Task: estimate the r2SCAN meta-GGA result for monoclinic CaCeCuS₄ (calcium cerium copper sulfide) in P2₁/m.
Answer: nearest-neighbour bond length d(Cu–S) 2.24 Å, nearest-neighbour bond length d(Ce–S) 2.71 Å and nearest-neighbour bond length d(Ca–S) 2.79 Å

Task: estimate the r2SCAN meta-GGA result for orthorhombic Y₃Au₂Al₇ intermetallic in Cmmm.
Answer: interband contribution to ε_2 at 0.5 eV 47, interband contribution to ε_2 at 0.75 eV 44, interband contribution to ε_2 at 1 eV 30, interband contribution to ε_2 at 1.25 eV 26, interband contribution to ε_2 at 1.5 eV 23 and interband contribution to ε_2 at 2 eV 18

Task: estimate the r2SCAN meta-GGA result for rhombohedral Ra₂PrBiO₆ (radium praseodymium bismuth oxide) in R3̄ (remark: 4f levels left out).
Answer: calculated minimum direct energy gap 2.65 eV, calculated SOC-corrected band gap 2.67 eV and calculated spin-orbit-corrected direct band-gap energy 2.67 eV

Q: What does r2SCAN meta-GGA give for tetragonal YTiNi₂ intermetallic in P4/mmm?
A: The volume-specific absorption cross-section σ_abs/V of a small sphere in H₂O (400–700 nm) is 15 μm²/μm³ and the volume-specific absorption cross-section σ_abs/V of a small sphere in H₂O (700–1350 nm) is 6.4 μm²/μm³.

Task: estimate the r²SCAN+U result for CaV4O8 in C2/m.
Answer: V/N 12.7 Å3/atom

Q: What does r2SCAN meta-GGA give for Ag5Cu3HP4O16 in C2/c?
A: The saturation magnetic polarisation J_s is 0.034 T.

Q: What does r2SCAN meta-GGA give for tetragonal TiNi₆Pd intermetallic in P4/mmm?
A: The interband contribution to ε_2 at 3 eV is 16 and the interband contribution to ε_2 at 5 eV is 7.3.

Task: estimate the r²SCAN+rVV10 result for orthorhombic BaZnMnTe₃ (barium zinc manganese telluride) in Cmcm.
Answer: enthalpy of formation -1.02 eV per atom

Task: estimate the r2SCAN meta-GGA result for tetragonal CoRh₄Zn₂Ge (cobalt rhodium zinc germanide) in P4/mmm.
Answer: optical dielectric constant (real part, 633 nm) 0.59 and imaginary part of the dielectric function at 633 nm 27

Q: What does r2SCAN meta-GGA give for Bi2MgPdO6 in P21/c?
A: The linear pressure coefficient of E_g is 7.0 meV/GPa, the calculated change in band gap per unit volumetric strain is -0.68 eV, the calculated direct-gap volume deformation potential a_V is 0.18 eV and the inverse volume compressibility is 97.6 GPa.

Task: estimate the r²SCAN + SOC result for cubic Tl₄SrZn₃F₁₂ (thallium strontium zinc fluoride) in Im3̄m.
Answer: valence-band spin splitting 0.00 meV, coefficient α of the SOC-induced valence-band spin splitting 0.00 eV Å, conduction band spin-splitting energy 0.00 meV and spin-splitting parameter α of the conduction band 0.00 eV Å

Task: estimate the r2SCAN meta-GGA result for rhombohedral CaMg₂Pd₂As₂ (calcium magnesium palladium arsenide) in R3̄m.
Answer: Pd 4d PDOS per atom integrated over occupied states 9.5, occupied Pd 4d band centre relative to E_F -3.31 eV, As 4s PDOS per atom integrated over occupied states 1.7, occupied As 4s band centre relative to E_F -11.62 eV, As 4p PDOS per atom integrated over occupied states 4.4 and occupied As 4p band centre relative to E_F -3.61 eV

Experiment gives LiTaO3 (3m, R3c) a density of 7.45 g/cm³ (single crystal). Experiment gives LiTaO3 (R3c) a Young's modulus of 200 GPa (approximate value). Experiment gives LiTaO3 (trigonal, R3c) a shear modulus of 92.02 GPa (298 K, Hill average of measured adiabatic single-crystal elastic constants), a Poisson's ratio of 0.207 (298 K, Hill average of single-crystal elastic constants) and a bulk modulus of 126.36 GPa (298 K, adiabatic, Hill average of single-crystal elastic constants).
Q: What does r2SCAN meta-GGA give for rhombohedral LiTaO₃ (lithium tantalum oxide) in R3m?
A: The shear modulus is 55.2 GPa, the Young's modulus E is 150 GPa, the negative ratio of transverse to axial strain is 0.35, the density is 6.38 g/cc, the inverse volume compressibility is 170 GPa and the Ranganathan–Ostoja-Starzewski anisotropy index is 0.86.

Q: What does r2SCAN meta-GGA give for Fe14CoGe in Cmmm?
A: The Co local moment is 1.99 μ_B and the Ge local moment is -0.09 μ_B.

Task: estimate the r²SCAN+rVV10 result for rhombohedral KNa₂ScBr₆ (potassium sodium scandium bromide) in R3.
Answer: energy above the convex hull 35 meV/atom, cohesive energy per atom 3.51 eV per atom and density 3.29 g/cc

Task: estimate the r²SCAN+rVV10 result for FeGa2S4 in P-3m1.
Answer: bulk modulus B 43 GPa

Task: estimate the r²SCAN+rVV10 result for tetragonal Sn₄BiSb₅ (tin bismuth antimonide) in I4/mmm.
Answer: reflectance at 450 nm 88 %, reflectance at 550 nm 86 %, reflectance at 633 nm 86 % and reflectance at 650 nm 86 %

Task: estimate the r2SCAN meta-GGA result for monoclinic Ca₄CoNi₂C₅ (calcium cobalt nickel carbide) in C2/m.
Answer: net magnetic moment μ 0.00 μ_B/atom

Q: What does r2SCAN meta-GGA give for orthorhombic LaInGaSn intermetallic in Pmmm?
A: The zz component of the La electric-field-gradient tensor in its principal axis system is 3.18 ×10²¹ V/m², the La quadrupolar asymmetry parameter η_Q is 0.16, the unsigned quadrupole coupling constant (QCC) of La is 15.9 MHz, the max. NQR freq. (La) is 3.39 MHz, the zz component of the In electric-field-gradient tensor in its principal axis system is 8.72 ×10²¹ V/m² and the In quadrupolar asymmetry parameter η_Q is 0.34.

Q: What does r2SCAN meta-GGA give for tetragonal Y₂MoSiO₈ in I4̄?
A: The density of states effective mass for electrons is 6.0 m_e, the effective conduction band density of states (300 K) is 3.7e+20 cm⁻³, the energy offset of the second conduction band from the first is 0.73 eV, the effective hole mass is 7.0 m_e, the hole density-of-states effective mass is 18 m_e and the effective DOS N_v (T = 300 K) is 1.9e+21 cm⁻³.

Task: estimate the r²SCAN+U shifted to the HSE06 gap result for monoclinic Bi₂FeF₈ (bismuth iron fluoride) in C2/m.
Answer: long-wavelength limit of the optical refractive index n_∞ 1.74, high-frequency dielectric constant 3.02, refractive index n (λ = 589 nm) 1.77, long-wavelength birefringence 0.019, birefringence Δn at 589 nm 0.017 and reciprocal dispersive power 33

Q: What does r²SCAN+U give for monoclinic AgVF₅ (silver vanadium fluoride) in C2/c?
A: The Curie–Weiss temperature is -2.1 K.

Q: What does r2SCAN meta-GGA give for monoclinic Cr₂CoIr₈ intermetallic in C2/m?
A: The density of states at the Fermi energy including spin-orbit interaction is 0.73 per eV per atom and the atomization energy per atom with SOC is 5.82 eV per atom.

Q: What does r2SCAN meta-GGA give for Ba4Y2Cu7O15 in Cmmm?
A: The bulk modulus B is 122 GPa.

Q: What does r2SCAN meta-GGA give for tetragonal RbLiFeSe₂ (rubidium lithium iron selenide) in I4̄m2?
A: The nearest-neighbour bond length d(Fe–Se) is 2.50 Å, the nearest-neighbour bond length d(Li–Se) is 2.50 Å and the nearest-neighbour bond length d(Rb–Se) is 3.65 Å.

Task: estimate the r2SCAN meta-GGA result for Rh2CuSb in Fm-3m.
Answer: average rhodium spin moment with its induced spin polarisation included 0.10 μ_B

Task: estimate the r²SCAN+rVV10 result for SnS in P63mc.
Answer: density of states at the Fermi energy including spin-orbit interaction 0.02 per eV per atom

Q: What does r2SCAN meta-GGA give for MgCu4Sb in F-43m?
A: The CIE L* is 83, the CIE a* is 6, the colour coordinate b* is 0.00 and the CIELAB chroma C* is 6.

Q: What does r2SCAN meta-GGA give for Fr4Cu3F10 in C2/m?
A: The average atomic basin volume of francium from Bader analysis is 37.7 Å^3, the average atomic basin volume of copper from Bader analysis is 9.1 Å^3 and the average atomic basin volume of fluorine from Bader analysis is 14.7 Å^3.

Q: What does r²SCAN+rVV10 give for SrIn2I4 in C2/m?
A: The shortest In–In distance is 3.21 Å and the nearest-neighbour bond length d(Sr–I) is 3.23 Å.

Q: What does r2SCAN meta-GGA give for rhombohedral Cs₂SrP₂O₆ in R3̄m?
A: The shear modulus is 32.1 GPa, the Young's modulus E is 82.2 GPa, the negative ratio of transverse to axial strain is 0.28, the density is 4.37 g/cc, the inverse volume compressibility is 61.4 GPa and the Ranganathan–Ostoja-Starzewski anisotropy index is 0.40.

Task: estimate the r²SCAN+U result for monoclinic LuMnF₅ (lutetium manganese fluoride) in C2/c.
Answer: nearest-neighbour bond length d(Mn–F) 2.01 Å and nearest-neighbour bond length d(Lu–F) 2.11 Å